compound  space group  system  functional  remark  result
Co4Pt3Pd  P4/mmm  -  LDA  -  mean density of states in a window of roughly ±0.4 eV centred on EF 1.254 states/eV per atom; spin polarisation near the Fermi level -54.28 %; maximum spin magnetic moment on a single atom 1.806 μB
Zr3Sn  Pm-3m  As substituting for Sn, 1 in 8  LDA  -  mean density of states in a window of roughly ±0.4 eV centred on EF 1.180 states/eV per atom
rhombohedral Ir₂PdSn₄  R3̄m  substitutional cadmium impurity at the tin site (Cd(Sn)) (6-fold site), site fraction 1/16  r2SCAN  -  mean density of states in a window of roughly ±0.4 eV centred on EF 0.418 states/eV per atom
hexagonal Al₃Ga₂PtSc₃  P6̄2m  neutral antisite scandium on the gallium sublattice (Sc(Ga)), 27-site supercell  r2SCAN  doubtful: the average over energy may be far from the value at the Fermi level itself, and can even change the other way  mean density of states in a window of roughly ±0.4 eV centred on EF 0.442 states/eV per atom